First-principles data

| crystal | symmetry | system | method | remark | relative surface-state contribution to the ballistic conductance (states with over 75% weight within 5 Å of the surface) [%] |
|---|---|---|---|---|---|
| CoSi | P2₁3, #198 | freestanding (100) thin film (t = 3.07 nm), film of 56 atomic layers, two mixed Co/Si surfaces cut 1.32 Å above the underlying Co/Si layer, current along the more poorly conducting in-plane <100> direction at 300 K, site-projected using atomic spheres | r²SCAN | magnetic here, unlike the bulk, perhaps spuriously; functionals differ widely on its moments | 35 |